Calculated properties

formula & space group & method & remark & energy of mixing from SrPbHf2O6 and SrPbHf2S6 in the Imm2 structure [meV/atom] \\
\hline
SrPbHf2S5O & Imm2 & PBEsol & doubtful: the cell and its end members may not have kept one structure & 43.20 \\